DFT results

With ωB97X-D3(BJ), we obtain for gaseous SiF3(Me-amd) (name: (N,N'-dimethylacetamidinato)trifluorosilane) a minimum F-Si-N angle of 91 °, a max. bond angle F-Si-N of 163 ° and an angle between two Si–N bonds of 68 °.